DFT results

Crystal & Space group & Case & Theory & Result \\
\hline
monoclinic MoVTa$_{2}$P$_{4}$ & Pm & +2% strain applied along the [010] axis & PBE & first-shell P bond distance (max.) 3.001 angstrom; average transverse strain -0.430 % \\
Al6N5P & Cm & -2% biaxial strain in the (001) plane & PBE & first-shell P bond distance (max.) 2.240 angstrom; relative change in the (001) interplanar spacing 1.473 % \\
Ga2B3P5 & Imm2 & - & PBEsol & first-shell P bond distance (max.) 2.046 angstrom \\
orthorhombic manganese(III) phosphate & Cmcm & (001) biaxial strain, ε = -2% & PBE & first-shell P bond distance (max.) 1.562 angstrom; relative change in the (001) interplanar spacing 1.594 % \\
CdAgPO4 & Cmcm & -1.5% biaxial strain in the (001) plane & PBEsol & first-shell P bond distance (max.) 1.574 angstrom; relative change in the (001) interplanar spacing 1.677 % \\
monoclinic B$_{6}$N$_{5}$P & Cm & (001) biaxial strain, ε = -2.4% & PBE & first-shell P bond distance (max.) 1.831 angstrom; relative change in the (001) interplanar spacing 1.056 % \\
monoclinic Al$_{2}$GaPAs$_{2}$ & Cm & (001) biaxial strain, ε = -2.25% & PBEsol & first-shell P bond distance (max.) 2.363 angstrom; relative change in the (001) interplanar spacing 1.832 % \\
monoclinic Al$_{2}$In$_{4}$P$_{3}$Sb$_{3}$ & Cm & +2.4% strain applied along the [100] axis & r2SCAN & first-shell P bond distance (max.) 2.610 angstrom; average transverse strain -0.639 % \\
orthorhombic ordered In$_{0.75}$Ga$_{0.25}$P & Pmmm & - & PBEsol & first-shell P bond distance (max.) 2.684 angstrom \\
MnPS3 & C2/m & -1% biaxial strain in the (001) plane & rev-vdW-DF2 & first-shell P bond distance (max.) 2.215 angstrom; relative change in the (001) interplanar spacing 0.399 % \\
monoclinic ZnFePBr & Pm & (100) biaxial strain, ε = +1.6% & PBE & first-shell P bond distance (max.) 2.517 angstrom; relative change in the (100) interplanar spacing -1.530 % \\
orthorhombic ordered TaAs$_{0.5}$P$_{0.5}$ & Imm2 & - & PBE & first-shell P bond distance (max.) 2.567 angstrom \\
monoclinic ordered Ga$_{0.6}$Al$_{0.4}$P & Cm & -3% strain applied along the [100] axis & LDA & first-shell P bond distance (max.) 2.345 angstrom; average transverse strain 0.672 % \\
In2Al2PAs3 & Cm & -2.4% uniaxial strain along [010] & PBEsol & first-shell P bond distance (max.) 2.557 angstrom; average transverse strain 0.650 % \\
monoclinic In$_{7}$P$_{4}$As$_{3}$ & Cm & (001) biaxial strain, ε = +1.2% & PBEsol & first-shell P bond distance (max.) 2.577 angstrom; relative change in the (001) interplanar spacing -0.800 % \\
monoclinic ordered GaP$_{0.5}$As$_{0.5}$ & Cm & (100) biaxial strain, ε = -3% & r2SCAN & first-shell P bond distance (max.) 2.356 angstrom; relative change in the (100) interplanar spacing 1.788 % \\
orthorhombic AlB$_{5}$N$_{3}$P$_{3}$ & Amm2 & at p = 3 GPa & PBE+D3(BJ) & first-shell P bond distance (max.) 1.897 angstrom; volume change -5.861 % \\
Sc5Al2P7 & C2/m & +1% biaxial strain in the (010) plane & r2SCAN & first-shell P bond distance (max.) 2.719 angstrom; relative change in the (010) interplanar spacing -0.429 % \\
GaAlAsP & Pmm2 & at 4.5 GPa & PBEsol & first-shell P bond distance (max.) 2.340 angstrom; volume change -5.017 % \\
triclinic GaIn$_{5}$As$_{2}$P$_{4}$ & P1 & -3% strain applied along the [010] axis & PBEsol & first-shell P bond distance (max.) 2.561 angstrom; average transverse strain 0.837 % \\
monoclinic Ga$_{3}$NPAs & Cm & (001) biaxial strain, ε = -0.5% & PBEsol & first-shell P bond distance (max.) 2.367 angstrom; relative change in the (001) interplanar spacing 0.423 % \\
monoclinic Nb$_{2}$Ta$_{2}$AsP$_{3}$ & C2 & +2% strain applied along the [100] axis & r2SCAN & first-shell P bond distance (max.) 2.609 angstrom; average transverse strain -0.441 % \\
orthorhombic InPt$_{2}$P & Pmn2$_{1}$ & +1% strain applied along the [001] axis & PBEsol & first-shell P bond distance (max.) 2.670 angstrom; average transverse strain -0.409 % \\
monoclinic Al$_{5}$GaP$_{3}$Sb$_{3}$ & Cm & -1% strain applied along the [010] axis & LDA & first-shell P bond distance (max.) 2.457 angstrom; average transverse strain 0.276 % \\